ScCrS$_3$ in Pnma by r2SCAN meta-GGA -> magnetic moment per atom 0.00 μ_B/atom
NaTaSe$_3$ in Cmc2$_1$ by r2SCAN meta-GGA -> magnetic moment per atom 0.00 μ_B/atom
CsAuClF$_2$ in C2/m by r2SCAN+rVV10 -> magnetic moment per atom 0.00 μ_B/atom
LiMn$_4$O$_5$ in P2 by r2SCAN+U -> magnetic moment per atom 0.00 μ_B/atom
Na$_2$PtH$_4$ in P4/mmm by HSE06 hybrid DFT -> magnetic moment per atom 0.00 μ_B/atom
NiFeVO$_5$ in C2/c by r2SCAN+U -> magnetic moment per atom 0.00 μ_B/atom
LiHo$_4$CoO$_8$ in C2/m by r2SCAN+U (remark: 4f moments left out) -> magnetic moment per atom 0.00 μ_B/atom
Cs$_2$CuAuCl$_6$ in I4/mmm by HSE06 hybrid DFT -> magnetic moment per atom 0.00 μ_B/atom
silver difluoride in I4/mcm by HSE06 hybrid DFT -> magnetic moment per atom 0.00 μ_B/atom
U4ZrN5 in I4/m by r2SCAN meta-GGA (remark: the magnetic order is undecided) -> magnetic moment per atom 0.00 μ_B/atom
AgBiSBr$_2$ in Cmcm by r2SCAN+rVV10 -> magnetic moment per atom 0.00 μ_B/atom
Cs$_3$SbO$_4$ in I$\bar{4}$2m by r2SCAN+rVV10 -> magnetic moment per atom 0.00 μ_B/atom
cesium titanium(IV) chloride in Fm$\bar{3}$m by r2SCAN+U+rVV10 -> magnetic moment per atom 0.00 μ_B/atom
FeZrCl$_6$ in C2/c by r2SCAN+U+rVV10 (remark: the magnetic order is undecided) -> magnetic moment per atom 0.00 μ_B/atom
Sr$_3$Y$_2$Si$_3$O$_{12}$ in Ia$\bar{3}$d by r2SCAN meta-GGA -> magnetic moment per atom 0.00 μ_B/atom
RaSrSnO4 in Aem2 by r2SCAN meta-GGA -> magnetic moment per atom 0.00 μ_B/atom
LiCrTc2O6 in R3 by r2SCAN meta-GGA -> magnetic moment per atom 0.30 μ_B/atom
Cs$_2$MgAs$_2$ in P3$_1$21 by r2SCAN meta-GGA -> magnetic moment per atom 0.00 μ_B/atom
Be$_2$Si in Fm$\bar{3}$m by HSEsol -> magnetic moment per atom 0.00 μ_B/atom
La$_2$InSn$_2$ in Immm by r2SCAN meta-GGA -> magnetic moment per atom 0.00 μ_B/atom
U$_2$Hf$_6$N$_7$ in Fm$\bar{3}$m by r2SCAN meta-GGA -> magnetic moment per atom 0.00 μ_B/atom
Ba2Fe2O5 in I4/mmm by r2SCAN+rVV10 -> magnetic moment per atom 0.00 μ_B/atom
Ca3As4 in Fdd2 by r2SCAN meta-GGA -> magnetic moment per atom 0.00 μ_B/atom
CsMo$_2$F$_7$ in P4/mmm by r2SCAN+U -> magnetic moment per atom 0.00 μ_B/atom